We ran r2SCAN+D3(BJ) on As2Te (space group P-3m1, No. 164) (uniaxial strain ε = +1.5% along [1-100]) and found that its strain energy is 1.219 meV per atom and its uniaxial normal stress (compression negative) is 1.129 GPa.
We ran PBEsol+DMFT on CrTa7 (space group I4/mmm, No. 139) and found that its largest lasting magnetic moment of any d shell in the paramagnetic regime is 0.604 μB, its highest instantaneous on-site magnetic moment of the d electrons is 2.101 μB and its quasiparticle mass enhancement is 1.114.